DFT results

Task: estimate the HSE06 result for interstitial O near the interface of SiO2 on the polar faces of GaN (5.1 Å into the GaN from interface 2, the N face, (000-1), of GaN against SiO2, bonded to 4 Ga at charge +2, bonded to 3 Ga at charge -2) (remark: one site in one model; this method missed its lab check).
Answer: ε(0/-2) − E_VBM, GaN 2.86 eV, trap level (0/-2) below EC of GaN 0.36 eV, Fermi level above the amorphous SiO2 VBM at which charge states 0 and -2 have equal formation energy 3.93 eV and Ec − E(0/-2), amorphous SiO2 3.54 eV